| Compound | Space group | Case | Functional | Remark | Result |
|---|---|---|---|---|---|
| MoNbSe₄ | P6̄m2 | ε_biax = -1.5% in the (0001) plane | GFN1-xTB (tight binding) | doubtful: it relaxed to a cell whose proportions differ from the given one's by over 8% | density of states within about 0.2 eV of the Fermi energy 0.785 states/eV per atom; strain energy E_s 3.409 meV per atom; average in-plane normal stress (+ tensile, − compressive) -2.049 GPa |
| Ni3Ag3Sn2 | P4mm | at 10 GPa | rev-vdW-DF2 | - | density of states within about 0.2 eV of the Fermi energy 0.432 states/eV per atom |
| B1 HfN | - | pressure: 2 GPa | DFT (PBEsol) | - | density of states within about 0.2 eV of the Fermi energy 0.297 states/eV per atom; mean carrier speed at the Fermi energy 11.08 10⁵ m/s |
| ordered TiSi₀.₅Ge₀.₅ | C2/m | ε_biax = +2% in the (001) plane | revPBE | - | density of states within about 0.2 eV of the Fermi energy 0.604 states/eV per atom |
| HfTi₂CrN₄ | Pmmm | (001)-plane biaxial strain: +2%, cell clamped out of plane | DFT (PBEsol) | - | density of states within about 0.2 eV of the Fermi energy 0.405 states/eV per atom; degree of spin polarisation around E_F -5.36 %; largest atomic spin magnetic moment 1.908 μ_B; strain energy E_s 15.27 meV per atom; average in-plane normal stress (+ tensile, − compressive) 12.36 GPa |
| ordered Hf₀.₂₅Zr₀.₅Ti₀.₂₅N | Pmm2 | - | DFT (r2SCAN) | - | density of states within about 0.2 eV of the Fermi energy 0.362 states/eV per atom |
| ZnSnS2 | Pmm2 | - | PW91 | - | density of states within about 0.2 eV of the Fermi energy 0.177 states/eV per atom; mean carrier speed at the Fermi energy 5.850 10⁵ m/s |
| V₂GeO | Cmmm | pressure: 16 GPa | revTPSS | - | density of states within about 0.2 eV of the Fermi energy 0.490 states/eV per atom |